Q: What does HSE06-D3(BJ)//r2SCAN+rVV10 with a ωB97M-V cluster correction give for the etch step (*Ge)(*GeH)2Ge• + SF4(g) → (*Ge)(*GeH)2GeF + SF3(g) (the dangling bond taking F from SF4) on Ge(110), with one H on each top Ge atom (1.36 nm² cell) (remark: r2SCAN+rVV10 missed its lab check on barriers; its electronic state is in doubt; semilocal DFT tends to lower or remove radicals' barriers)?
A: The activation energy of the reverse reaction starting from the adsorbed products is 1.37 eV.

Q: What does rev-vdW-DF2//r2SCAN+rVV10 give for the reaction N-MoF5* + N2H4 → N-MoF4(NHNH2)* + HF (co-reactant's ligand exchange; following N-H* + MoF6 → N-MoF5* + HF; the grafted Mo is bonded to one N of the surface; one surface proton has also moved) on NH$_2$/NH-terminated β-Si$_3$N$_4$(0001) (6.0 NH$_2$ nm⁻², 6.0 NH nm⁻²) (1.50 nm² surface cell) (remark: r2SCAN+rVV10 missed its lab check on barriers; a higher saddle may lie on the way; the saddle covers only a later part of the step; the saddle covers only part of the step)?
A: The reverse reaction barrier relative to the adsorbed product state is 0.48 eV.